According to r²SCAN, a nearest-neighbor La_Al–V_Al pair in sapphire (aluminum oxide) (charge -3) has a Bader charge of one O atom 2.8 Å from the defect center of -1.67 e, a Bader charge of one O atom 2.9 Å from the defect center of -1.52 e, a Bader charge of one O atom 3.1 Å from the defect center of -1.64 e, a Bader charge of one O atom 3.5 Å from the defect center of -1.64 e, a Bader charge of one O atom 4.0 Å from the defect center of -1.60 e and a Bader charge of one O atom 4.2 Å from the defect center of -1.64 e. At the r²SCAN level, Sn on Hf's site next to Y on Hf's site in monoclinic HfO2 (P21/c) (charge -1) shows a Bader charge of one O atom 4.2 Å from the defect center of -1.37 e.